Computed values

When a neutral S interstitial in ZrMo3S5Te3 [P3m1] (36-atom cell) is calculated with DFT (LDA) (remark: doubtful), the net spin moment of the cell is 0.001 μB.
When Sn_Nb in CsNbCl6 [No. 166] (1 in 4) is calculated with r2SCAN+rVV10, the net spin moment of the cell is 0.992 μB and the largest spin moment on one atom is 0.103 μB.